Simulation summary

C1 F2 N1 Y3 in P2/m by r2SCAN -> average volume per atom 14.7 Å³ per atom
Y2NiCu in Pm-3m by r2SCAN -> average volume per atom 19.9 Å³ per atom
Co2 Ga1 Sn2 in P-3m1, nonmagnetic calculation by r2SCAN -> average volume per atom 15.9 Å³ per atom
Al5 Ga2 V3 Zn2 in P4/mmm by r2SCAN -> average volume per atom 14.2 Å³ per atom